Computed values

At the PBEsol level, intermetallic Hf2TaMn3 in P63/mmc shows a shear modulus of 65 GPa and a Young's modulus of 174 GPa. According to r2SCAN, Sc3Ga3Al in C2/m has a shear modulus of 54 GPa and a Young's modulus of 135 GPa. According to r2SCAN, rhenium boride (Re7B3) in P63mc has a shear modulus of 155 GPa and a Young's modulus of 410 GPa. At the r2SCAN+U level, bismuth magnesium manganese oxide (Bi2MgMnO6) in P21/c shows a shear modulus of 72 GPa and a Young's modulus of 177 GPa. According to r2SCAN+rVV10, Sr3Si2As4 in C2/c has a shear modulus of 33 GPa and a Young's modulus of 81 GPa. At the r2SCAN level, Ga2Ti2O7 in P-1 shows a shear modulus of 93 GPa and a Young's modulus of 244 GPa. According to r2SCAN, terbium zirconium boride (TbZrB4) in P6/mmm has a shear modulus of 200 GPa and a Young's modulus of 452 GPa. According to r2SCAN, tantalum cobalt boride (Ta3Co5B2) in P4/mbm has a shear modulus of 140 GPa and a Young's modulus of 355 GPa. According to r2SCAN, lithium platinum oxide (Li2PtO2) in Immm has a shear modulus of 48 GPa and a Young's modulus of 124 GPa. According to r2SCAN+rVV10, La4SbTe7 in P-4m2 has a shear modulus of 31 GPa and a Young's modulus of 79 GPa. According to r2SCAN, hafnium iron germanide (Hf4Fe4Ge7) in I4/mmm has a shear modulus of 90 GPa and a Young's modulus of 222 GPa. At the r2SCAN level, hafnium titanium nitride (HfTi2N2) in Immm shows a shear modulus of 142 GPa and a Young's modulus of 348 GPa. At the r2SCAN+rVV10 level, ordered Ag2Te0.5Se2.5 in I4/m shows a shear modulus of 24 GPa and a Young's modulus of 65 GPa. At the PBEsol level, intermetallic Li6Sr5 in Cmmm shows a shear modulus of 7 GPa and a Young's modulus of 18 GPa. At the r2SCAN level, hafnium titanium carbide (HfTi5C5) in C2/m shows a shear modulus of 163 GPa and a Young's modulus of 392 GPa. According to r2SCAN, intermetallic Y3Ni6Zn2 in Im-3m has a shear modulus of 55 GPa and a Young's modulus of 141 GPa. At the r2SCAN level, intermetallic Mn4Fe3Al in R-3m shows a shear modulus of 43 GPa and a Young's modulus of 108 GPa. According to r2SCAN+rVV10, Ta2Se3 in P21/m has a shear modulus of 52 GPa and a Young's modulus of 130 GPa. According to r2SCAN+U, Mn3Na5O10Sb2 in P1 has a shear modulus of 50 GPa and a Young's modulus of 126 GPa. At the r2SCAN level, scandium indium telluride (ScInTe3) in Pnma shows a shear modulus of 12 GPa and a Young's modulus of 29 GPa. At the r2SCAN level, intermetallic ZrNb3 in Immm shows a shear modulus of 31 GPa and a Young's modulus of 86 GPa. In experiments on Nb0.75Zr0.25 (alloy, Im-3m), the Young's modulus is 84.8 GPa (polycrystal, 300 K, 0.25 mm wire). At the r2SCAN+U level, FNaNiO4S in C2/c shows a shear modulus of 35 GPa and a Young's modulus of 92 GPa. At the r2SCAN level, copper nickel selenide (CuNi4Se8) in F-43m shows a shear modulus of 25 GPa and a Young's modulus of 66 GPa. At the r2SCAN+rVV10 level, lithium tin phosphide (LiSnP) in R-3m shows a shear modulus of 35 GPa and a Young's modulus of 84 GPa. At the r2SCAN level, intermetallic ZrMn6Ga2Sn4 in P6/mmm shows a shear modulus of 59 GPa and a Young's modulus of 143 GPa. According to r2SCAN+U, CaCrLaO6V in Pc has a shear modulus of 97 GPa and a Young's modulus of 249 GPa. According to r2SCAN, FeIr5 in Cmmm has a shear modulus of 192 GPa and a Young's modulus of 482 GPa. According to r2SCAN+rVV10, BaZn3Al2 in Cmcm has a shear modulus of 30 GPa and a Young's modulus of 77 GPa. According to r2SCAN, A15 PtV3 has a shear modulus of 113 GPa and a Young's modulus of 288 GPa. At the r2SCAN level, copper (Cu) in Fm-3m shows a shear modulus of 58 GPa and a Young's modulus of 154 GPa. In experiments on it, the shear modulus is 48.3 GPa (293 K, 99.9% purity) and the Young's modulus is 125 GPa (annealed). At the r2SCAN level, ReO3-type calcium hexafluorozirconate shows a shear modulus of 24 GPa and a Young's modulus of 64 GPa. At the r2SCAN level, indium zirconium nitride (InZr4N3) in P63/mmc shows a shear modulus of 112 GPa and a Young's modulus of 280 GPa.